At the r2SCAN meta-GGA level, Mn2CrSe4 in P-1 shows a C24 of 1.7 GPa, a C25 of 4.7 GPa, a C26 of -5.3 GPa, a C34 of -0.8 GPa, a C35 of 9.3 GPa and a C36 of -4.2 GPa.
According to r2SCAN meta-GGA, tetragonal In5PdLa in P4/mmm has a N_5d(E_F) of La in states/(eV·La atom) of 0.52, a N_4f(E_F) of La in states/(eV·La atom) of 0.17, a N_4d(E_F) of Pd in states/(eV·Pd atom) of 0.20, a N_5s(E_F) of In in states/(eV·In atom) of 0.080 and a N_5p(E_F) of In in states/(eV·In atom) of 0.30.
At the r2SCAN meta-GGA level, Tl2Ni3PtSe6 in P-3m1 shows a principal EFG component V_zz at the Tl site of -14.2 ×10²¹ V/m², a Tl-site field-gradient asymmetry parameter of 0.00, a principal EFG component V_zz at the Ni site of -7.60 ×10²¹ V/m², a Ni-site field-gradient asymmetry parameter of 0.09, a Ni quadrupolar coupling constant C_Q (absolute value) of 29.8 MHz and a highest Ni NQR frequency of 14.9 MHz.
According to r2SCAN+rVV10, tetragonal InAgGeSe4 in I-4 has an occupied Ge 4s band center relative to the valence band maximum of -9.38 eV, a number of electrons in occupied 4p states per Ge atom of 2.3, a number of electrons in occupied 4p states per Se atom of 4.5 and an occupied Se 4p band center relative to the valence band maximum of -2.35 eV.
At the r2SCAN meta-GGA level, monoclinic PtPdNi2Mn in P2_1/m shows an E_form of -0.23 eV per atom.
According to r2SCAN meta-GGA, monoclinic PdRb4O4 in C2/m has a cell volume per atom of 20.9 Å³ per atom.
At the r2SCAN+rVV10 level, tetragonal LiNa3Te2 in P-4m2 shows a ΔE_hull of 40 meV/atom, a cohesive energy of 2.77 eV per atom, a ρ of 3.10 g/cm³ and a DFT+SOC formation energy of -1.089 eV per atom.
According to r2SCAN meta-GGA, tetragonal AgFeSrP in P4/nmm has a d_NN(Fe–P) of 2.31 Å, a first-neighbor distance r(Ag–Ag) of 2.73 Å and a d_NN(Sr–P) of 3.14 Å.